Calculated properties

Within rev-vdW-DF2, K_Cs in rock-salt CsF (on 1 of 16 sublattice sites) (remark: doubtful: it includes the strain energy of another functional's geometry) is found to have a substitution energy of 0.13 eV. In_Ga in orthorhombic GaAlPAs (Pmm2, No. 25) (on 1 of 8 sublattice sites) was studied in DFT (LDA) (remark: doubtful: it includes the strain energy of another functional's geometry), where its substitution energy equals 0.33 eV. La_Th in tetragonal ThCu2Si2 (I4/mmm, No. 139) (on 1 of 5 sublattice sites) was studied in r2SCAN+D3(BJ)-ATM, where its substitution energy equals -0.20 eV. Within DFT-PBE, Pb substituting for Sb in Y2Pt2BiSb (R3m) (1 in 4) is found to have a substitution energy of 0.97 eV. Within PET-MAD-S 1.6 (machine-learned potential), Cd substituting for Ag in AgAlSe2 (I212121) (under -1.5% of biaxial strain in the (100) plane, 1 in 8) is found to have a substitution energy of -0.22 eV. Sb_S (next to 3 Re) in hexagonal SnReS4 (P-6m2, No. 187) (on 1 of 16 sublattice sites) was studied in optB88-vdW, where its substitution energy equals 0.62 eV. S_Br in tetragonal SrHBr (P4/nmm, No. 129) (on 1 of 16 sublattice sites) was studied in r2SCAN+rVV10, where its substitution energy equals 2.54 eV. S_N in rock-salt ZrN (on 1 of 16 sublattice sites) was studied in revTPSS (remark: doubtful: it includes the strain energy of another functional's geometry), where its substitution energy equals 2.22 eV. Within PBE+D3(BJ), Al substituting for Cd in CdCl2 (C2/m) (1 in 12) is found to have a substitution energy of 0.47 eV. Within PET-OMAD-S (machine-learned potential), W substituting for Zr in HfZrCN (R3m) (1 in 7) is found to have a substitution energy of 2.95 eV. Ti_Y in orthorhombic YSc2N3 (Pmmm, No. 47) (on 1 of 4 sublattice sites) was studied in SevenNet-0 (machine-learned potential), where its substitution energy equals -0.25 eV. Nb_Ti in trigonal TiSnSe4 (P-3m1, No. 164) (doped at 1 in 4, biaxially strained by +1% in the (0001) plane) was studied in SevenNet-l3i5 (machine-learned potential) (remark: doubtful: it includes the strain energy of another functional's geometry), where its substitution energy equals 1.04 eV. Pb_Tl in hexagonal close-packed Tl (doped at 1 in 36, biaxially strained by -1% in the (0001) plane) was studied in SevenNet-0 (machine-learned potential), where its substitution energy equals -0.10 eV. P_Se in cubic PdSe2 (on 1 of 16 sublattice sites) was studied in DFT (LDA) (remark: doubtful: it includes the strain energy of another functional's geometry), where its substitution energy equals -0.26 eV. Within DFT (LDA), P substituting for As in chalcopyrite MgSiAs2 (I-42d) (1 in 16) (remark: doubtful: it includes the strain energy of another functional's geometry) is found to have a substitution energy of -0.18 eV. Se_Sb in trigonal InGaAsSb (P3m1, No. 156) (on 1 of 9 sublattice sites) was studied in DFT-PBE, where its substitution energy equals -0.36 eV. Within DFT-PBEsol, Mn_Cu in stannite-type Cu2ZnGeTe4 (on 1 of 8 sublattice sites) is found to have a substitution energy of 0.64 eV. Cl_Se (site 4 of 6) in monoclinic HfTaSe3Te (Pm, No. 6) (on 1 of 12 sublattice sites) was studied in MACE-MPA-0 (machine-learned potential) (remark: doubtful: it includes the strain energy of another functional's geometry), where its substitution energy equals -0.40 eV. Cd substituting for In in InGa2AlO6 (R3) (1 in 4) was studied in MACE-MPA-0 (machine-learned potential), where its substitution energy equals 1.94 eV. Sb substituting for Ge in GeSi2N4 (P21/m) (1 in 4) was studied in SevenNet-0 (machine-learned potential), where its substitution energy equals 2.69 eV. Y_Sr in cubic BaSrNb2O6 (Fm-3m, No. 225) (on 1 of 4 sublattice sites) was studied in PET-OMat-S (machine-learned potential), where its substitution energy equals 1.19 eV. Au_Pd (11-fold site) in trigonal Pd6GeSi2 (P31m, No. 157) (on 1 of 18 sublattice sites) was studied in TPSS (remark: doubtful: it includes the strain energy of another functional's geometry), where its substitution energy equals 0.78 eV. Sn_Ti in 1T-TiSe2 (on 1 of 9 sublattice sites) was studied in rev-vdW-DF2, where its substitution energy equals 3.16 eV. S_Se (site 2 of 2) in γ-GaSe (on 1 of 14 sublattice sites) was studied in PET-OMAD-S+D3(BJ) (machine-learned potential), where its substitution energy equals -0.41 eV. Within DFT-PBE, Ga_Si (site 2 of 2) in 4H-SiC (P63mc, No. 186) (on 1 of 16 sublattice sites) (remark: doubtful: it includes the strain energy of another functional's geometry) is found to have a substitution energy of 2.55 eV. Within DFT-PBEsol, In substituting for Ti (site 2 of 2) in HfWTi2O8 (Cmm2) (1 in 4) is found to have a substitution energy of 3.69 eV. Al_Cd in orthorhombic CdB4Sn (Pmmm, No. 47) (on 1 of 4 sublattice sites) was studied in optB88-vdW (remark: doubtful: it includes the strain energy of another functional's geometry), where its substitution energy equals -0.42 eV. Within DFT-PBE, As substituting for C (next to 3 Si and 1 Ta) in TaSiC2 (P63mc) (1 in 16) is found to have a substitution energy of 0.96 eV. Pb_Al (next to 2 As and 2 P) in triclinic Ga3Al3P5As (P1, No. 1) (on 1 of 6 sublattice sites) was studied in DFT (r2SCAN) (remark: doubtful: it includes the strain energy of another functional's geometry), where its substitution energy equals 2.94 eV. Within PBE+D3(BJ), Nb_W (site 1 of 2) in orthorhombic W2MoReS8 (Pmm2, No. 25) (on 1 of 4 sublattice sites) is found to have a substitution energy of -2.20 eV. Within DFT-PBE, Mo substituting for Mn (site 1 of 2) in Mn4Al11 (P-1) (1 in 8) is found to have a substitution energy of 0.26 eV. As_O (6-fold site) in A-type Y2O3 (P-3m1, No. 164) (doped at 1 in 18, biaxially strained by +1% in the (0001) plane) was studied in SevenNet-0+D3(BJ) (machine-learned potential), where its substitution energy equals 6.00 eV.